DFT results

Q: What does DFT-PBEsol give for In2GaBAs4 in Pm, No. 6?
A: The average As-site bond length (first coordination sphere) is 2.410 Å.

Task: estimate the rev-vdW-DF2 result for Al3B5As8 in Pm, No. 6.
Answer: average As-site bond length (first coordination sphere) 2.150 Å

Q: What does DFT-PBEsol give for In6GaAlAs8 in Pm, No. 6?
A: The average As-site bond length (first coordination sphere) is 2.593 Å.

Task: estimate the DFT-PBE result for Ga2B3N3As2 in Cm, No. 8.
Answer: average As-site bond length (first coordination sphere) 2.057 Å